DFT results

Q: What does ωB97M-V//r²SCAN+rVV10 give for AlMe2(OiPr) adsorbed on hydroxylated wurtzite ZnO(0001), with 5.6 bridging OH per nm² (undissociated, 0.92 molecules/nm²) (remark: not checked against measurements; the slab has an unscreened polarization field; counts from the monomer, though the vapour can be largely dimers; a bond of the surface opens)?
A: The adsorption energy, defined as E(adsorbate/surface) − E(surface) − E(free adsorbate) is -3.01 eV.

Q: What does RPBE//rev-vdW-DF2 give for adsorbed Si2Cl6 on the Ni/Si-terminated (111) surface of NiSi at a cyclopentadienyl precoverage of 1.9 nm⁻² (A = 1.54 nm²) (remark: the same calculation in rev-vdW-DF2 missed its lab check on clean surfaces)?
A: The energy of adsorption (negative = exothermic) is 0.47 eV.